DFT results

Crystal & Space group & System & Method & Remark & Formation energy [eV] \\
\hline
titanium disilicide & No. 63 & neutral vacant Si site (VSi), minimum over inequivalent Si sites, μ_Si from pure Si & r2SCAN+rVV10 on rescaled r2SCAN geometries & not checked against measurements & 0.80 \\
TiAlN₂ & No. 141 & neutral vacant Ti site (VTi), reconstructed configuration, one Al moved to give V_Al + Al_Ti, Ti removed to a reservoir of the pure element & RPBE on rescaled r2SCAN geometries & not checked against measurements & 2.07 \\
TiAl & P4/mmm & neutral Ti vacancy, removed Ti referred to the pure element & r2SCAN meta-GGA & not checked against measurements; run without spin, though r2SCAN would give the crystal moments & 2.07 \\
Ti₂AlN & No. 194 & neutral vacant Al site (VAl), μ_Al taken from the elemental phase & PBEsol on rescaled r2SCAN geometries & not checked against measurements & 3.18 \\